Ni adatom on Al(100) by r2SCAN+rVV10 (remark: the adatom is metastable, as it's lower once it enters or rearranges the surface) → adatom–Al bond length (shortest) at the most stable site 2.24 Å, adsorption height at the most stable site, measured from the clean surface's topmost atom -0.21 Å, abs(μ_spin) on the adatom (Hirshfeld, lowest site) 0.00 Bohr magnetons
amorphous SiO2 with 4.1 F/nm², etch step (*O)3SiF + H(g) → (*O)2SiHF + *O• (H• breaking the Si-O back bond, from the Si side), at a site where one Si atom starts bonded to F at 1.56, O at 1.61, O at 1.62, O at 1.63 Å, 1.45 nm² cell by HSE06-D3(BJ)//r2SCAN+rVV10 (remark: not checked against measurements; one patch of a glass that a learned potential made; one site of one small amorphous model; the surface is metastable, as it has a lower form) → E_ads before reaction (negative = bound) -0.03 eV, energy of reaction, separated reactants to product 0.99 eV
bare anatase TiO2(101), Al atom (bonded to 3 Cl, and to O of the surface) of intact adsorbed AlCl3, coverage 0.86 per nm² by r2SCAN ΔSCF on r2SCAN+rVV10 geometries (remark: not checked against measurements) → Al 2p3/2 core-level shift with respect to Al bound to 3 Cl atoms in gaseous AlCl3 -2.46 eV, initial-state contribution to the aluminum 2p3/2 chemical shift from aluminum with 3 bonded chlorine neighbours in AlCl3 vapour -1.04 eV, final-state contribution to the Al 2p3/2 core-level shift relative to Al bonded to 3 Cl in gas-phase AlCl3 -1.42 eV
a free-standing (001) film of 6 cation layers cut from monoclinic (P21/c) ZrO2, 2×1 cell, bare, doped with 1 Ta for Zr and 1 N for O per 54 Å² cell, dopants in the middle layers by r2SCAN+rVV10 (remark: not checked against measurements) → shortest Ta–N distance 1.96 Å, average bond vector change in regions remote from the dopants 0.02 Å
Ni-decorated Σ3(112)/[1-10] STGB in fcc-Rh, substituting for Rh, 2.83 solute atoms per nm² by r²SCAN → nearest-neighbor Ni-Rh distance (shortest) 2.54 Å, Ni solute Bader net charge 0.22 e, normal expansion relative to the clean grain boundary -0.06 Å
W2C in #162, Zr diffusion by exchange with a vacancy, on W's site, paired with a vacancy of W by optB86b-vdW on r2SCAN geometries (remark: not checked against measurements) → vacancy–solute binding energy, positive for attraction 0.08 eV
bare Au(111) slab, surface Au atom (bonded to 9 Au, and to Cl of the adsorbate; level with the adsorbate-free surface's top heavy atom; one of 3 alike) beside the adsorbed product of the step MoO2Cl2 → MoO2Cl* + Cl*, coverage 0.86 per nm² by RPBE ΔSCF on r2SCAN+rVV10 geometries (remark: its lab check passed, but had no case like this; the real surface's full reconstruction is left out; the product may have lower forms) → Au 4f7/2 core-level binding energy (CLBE, Fermi-level reference, aligned to one measured peak) 83.55 eV, Au 4f7/2 BE shift from the substrate signal -0.39 eV
bare iridium (111) substrate, band of the rock of CH3 bonded to Si (the 3rd highest in wavenumber of 3 such; one mode per cell) at the reacting site before the step Cl* + SiMe3* → SiMe3Cl (earlier: SiMe3Cl dissociates at its bond to Cl), 1.0 nm² cell by rev-vdW-DF2 (remark: not checked against measurements) → infrared band strength per cell for out-of-plane polarisation 0.0 km/mol
non-crystalline In-Ga oxide of metal composition In:Ga = 1:5, O atom (bonded to 3 Ga at 1.87 to 1.91 Å), defect-free, quenched sample 7 by HSE06 on r2SCAN geometries (remark: such values missed their lab check; a learned potential made the glass) → ¹⁷O NMR quadrupolar coupling parameter C_Q 5.27 MHz
originally bare (010) face of alpha-MoO3 after uptake of 10.8 HCl molecules per square nanometer, 1.29 nm² cell by HSE06//r2SCAN+rVV10 (remark: a rebuilt layer, which a real surface needn't reach; the slab may be too thin) → vacuum potential energy step change from the unmodified surface, relative to the deep-slab potential -0.58 eV
NbSi2 in P6222, free-standing 0.97 nm diameter [10-10] nanowire, 42 atoms per repeat, as Nb14Si28, 300 K, current along the wire by RPBE on rescaled r2SCAN geometries (remark: not checked against measurements) → Sharvin conductance 2.55 G₀, ballistic conductance per unit cross-sectional area 0.263 ×10¹⁵ S/m², ballistic conductance per unit area relative to bulk 0.770, σ/σ_bulk (same constant τ) 0.556
fluorinated monoclinic ZrO2(001), with 7.5 bridging F per nm², after replacing 5.6 O per nm² by 2 F each, reaction O(surface) + 2 HF(g) → 2 F(surface) + H2O(g), 1.07 nm² cell by rev-vdW-DF2//r2SCAN+rVV10 (remark: not checked against measurements) → mean energy of reaction for building up this coverage from zero -1.32 eV, mean reaction energy between 3.7 nm⁻² and this coverage -0.92 eV
fluorinated (0001)-oriented alpha-phase Al2O3, fluorine areal density 15.3×10¹⁴ cm⁻², ligand transfer F* + TaCl5 → Cl* + TaFCl4, which hands Cl to a top Al atom (originally bonded to 3 O and 3 F), 1.37 nm² cell by ωB97M-V//r2SCAN+rVV10 (remark: r2SCAN+rVV10 missed its lab check on barriers; a lower path may exist; a surface atom is also pulled from its site; the product has a lower form) → overall barrier including desorption (largest rise from any state to a later one) 2.83 eV
reaction Mo(N(CH3)2)4* → Mo(CH3NCH2)(N(CH3)2)3* + H* on Si-terminated tetragonal MoSi2(112) precovered with 4.8 CH3 per nm², 1.65 nm² cell by RPBE//rev-vdW-DF2 (remark: the barrier may be too high, as the path starts above the reactants' lowest state) → E_TS relative to the gas-phase reactant 4.05 eV
gaseous ZnH(iPr), name: hydrido(isopropyl)zinc by binary-encounter-Bethe (BEB) theory on Hartree-Fock orbitals with an ωB97M-V threshold (remark: this method missed its lab check) → peak total electron-impact ionisation cross-section 11.5 Å²
non-crystalline Ga-Zn oxide of metal composition Ga:Zn = 5:1, O atom (bonded to 3 Ga; 2.69 Å from the defect) at an O vacancy (charge 0; the missing O was bonded to 2 Ga and 1 Zn; nearest metals Ga at 1.2 Å, Ga at 1.6 Å, Zn at 2.5 Å, Ga at 3.1 Å and Ga at 3.3 Å) by r²SCAN (remark: such values missed their lab check; a learned potential made the glass) → ¹⁷O NMR quadrupolar coupling parameter C_Q 5.99 MHz, EFG asymmetry parameter η 0.39
clean (111) surface of Cu, reaction BH3 → BH2* + H* (dissociative adsorption), 0.88 nm² cell by rev-vdW-DF2//r2SCAN+rVV10 (remark: not checked against measurements) → E_ads before reaction (negative = bound) -1.35 eV, product energy referenced to the separated reactants -0.88 eV, E_rxn at the most stable site found (product vs. separated reactants) -0.95 eV
zircon-type ZrSiO4, La–vacancy defect pair (La_Zr–Vac_O), charge 0, spin 1/2, about Cs symmetry, nucleus: La with 7 O at 2.31 to 2.45 Å, part of the defect, 3.62 Å from the atom with the most spin by HSE06 (remark: this charge is never the stable one; the isotropic part lacks core polarization) → eigenvalue of the ¹³⁹La hyperfine interaction tensor with the smallest absolute value 77.3 MHz, intermediate-magnitude principal value of the ¹³⁹La hyperfine tensor 78.9 MHz, largest-magnitude principal value of the HFC tensor A(¹³⁹La) 155 MHz
Ti in #194, isolated [2-1-10] nanowire with a diameter of 1.03 nm, made, 14 atoms per repeat, 300 K, current along the wire by PBEsol on rescaled r2SCAN geometries (remark: not checked against measurements; a lower magnetic state may have been missed) → ballistic electrical conductance for a chemical potential shift of -0.2 eV 9.49 G₀, ballistic electrical conductance for a chemical potential shift of -0.1 eV 9.20 G₀, ballistic electrical conductance for a chemical potential shift of +0.1 eV 8.94 G₀, ballistic electrical conductance for a chemical potential shift of +0.2 eV 10.3 G₀
Ru(cod)(CO)3 adsorbed on Ru(0001) precovered with 1.3 cod per nm², 1.59 nm² cell, cod: 1,5-cyclooctadiene by rev-vdW-DF2 (remark: an adsorbed state may be short-lived) → shortest bond from adsorbate Ru to surface Ru 2.67 Å, minimum bond length from adsorbed-species carbon to surface ruthenium 2.06 Å, minimum bond length from adsorbed-species oxygen to surface ruthenium 2.16 Å, max. Ru-C bond length (adsorbate) 2.28 Å, r_max(C–C), adsorbate-internal bonds 1.54 Å, max. C-O bond length (adsorbate) 1.27 Å
wurtzite AlN in P63mc, C on Al's site, charge +1 by r2SCAN + T-matrix (remark: not checked against measurements; the defect's scattering is probably a little low; a charged defect's resonance can depend on the cell's size) → lowest phonon scattering resonance frequency (sharp or broad) from phase-shift analysis 9.6 THz
reaction 3 Mo(N(CH3)2)4(g) + SiH3N(CH3)2(g) → Mo3Si(s) + 8 HN(CH3)2(g) + 5 CH3NCH2(g) by optB88-vdW//rev-vdW-DF2 (remark: this method missed its lab check, putting depositions too far uphill) → electronic energy of reaction 1.01 eV, ΔG at 200 °C with each gas at 1 bar -5.74 eV, ΔG at 300 °C with each gas at 1 bar -7.11 eV, ΔG at 400 °C with each gas at 1 bar -8.47 eV
cubic Y2O3 in Ia-3, Zr on Y's site next to interstitial O, charge -1, C1 symmetry, local vibrational mode: the highest of 3, mainly a stretch of Zr-O by PBEsol at r2SCAN's lattice (remark: its lab check passed, but had no case like this) → ω_harm 654 cm⁻¹
C DB backed by three Si atoms near the interface of SiO2 with the polar faces of 4H-SiC, interface model 3, 0.7 Å into the 4H-SiC from interface 2, the C face, (000-1), of 4H-SiC against SiO2, total charge 0, reaction: C• + H2 → C-H + H by r2SCAN+rVV10 (remark: one path at one site in one model; the same calculation in HSE06 missed its lab check) → IS energy referenced to the separated reactants, neutral dangling bond and gas-phase H2 -0.03 eV, E_TS − E(DB⁰) − E(H2, gas) 0.27 eV, E_FS − E(DB⁰) − E(H2, gas) 0.11 eV, total-energy change from separated reactants to separated products 0.20 eV